Simulation summary

Sc3ZrN4 in Cmmm / HISS / density of states within about 0.4 eV of the Fermi level: 0.128 states/eV per atom